1. regular Ge-Ge bond with 2 added H in the interfacial region of GeO2 on Ge(001), at a depth of 1.1 Å in the Ge from interface 1: HSE06 hybrid DFT (remark: one site in one model; not checked against measurements) binding energy (positive if bound) relative to 2 separate atoms of interstitial H 6.3 Å into the Ge (Fermi level at mid-gap of Ge) 2.70 eV, binding energy (positive if bound) relative to 2 separate atoms of interstitial H 6.3 Å into the Ge (Fermi level at the CBM of Ge) 2.03 eV